Q: What does DFT-HSE06 give for BaNiSn2 (R-3m)?
A: The theoretical energy band gap is 0.0 eV.